DFT results

formula; space group; theory; conduction-band effective mass [m_e]
orthorhombic Mg2MnSe3; Imm2; r²SCAN+rVV10; 0.58
monoclinic Sr2SnBiAs; P21/m; r²SCAN+rVV10; 0.16